With r²SCAN + Boltzmann transport with a constant relaxation time, we obtain for CaNi2Si [P6_3/mmc] (r2SCAN structure) (remark: this method missed its lab check on Hall coefficients for a constant mean free path; so anisotropic that a polycrystal's value can lie far from the mean) a low-field Hall coefficient R_0 for H ∥ a at T = 295 K of -0.924 ×10⁻¹⁰ m³/C, an ordinary weak-field Hall coefficient at 295 K with the field along the c axis (negative for electron-like carriers) of 0.737 ×10⁻¹⁰ m³/C and an ordinary Hall effect (OHE) coefficient averaged over orientations at 295 K (weak field, negative for electrons) of -0.371 ×10⁻¹⁰ m³/C.

With r²SCAN+SOC + Boltzmann transport with a constant mean free path, we obtain for Pt5P2 [C2/c] (r2SCAN structure, axes b < c < a) (remark: the same calculation in r2SCAN missed its lab check; a component's sign depends on the scattering that is assumed) an ordinary Hall effect (OHE) coefficient averaged over orientations at 295 K (weak field, negative for electrons) of 1.23 ×10⁻¹⁰ m³/C.

Calculations on L12 ZrRh3 [Pm-3m] (r2SCAN structure) with PBEsol + Boltzmann transport with a constant relaxation time (remark: the same calculation in r2SCAN missed its lab check on Hall coefficients for a constant mean free path) yield an ordinary Hall coefficient R_0 in the weak-field limit at 295 K (negative for electron-like carriers) of 1.85 ×10⁻¹⁰ m³/C.

Calculations on CsCl-type TiOs (r2SCAN structure) with r²SCAN+SOC + Boltzmann transport with a constant relaxation time (remark: the same calculation in r2SCAN missed its lab check on Hall coefficients for a constant mean free path) yield an ordinary Hall coefficient R_0 in the weak-field limit at 295 K (negative for electron-like carriers) of 4.06 ×10⁻¹⁰ m³/C.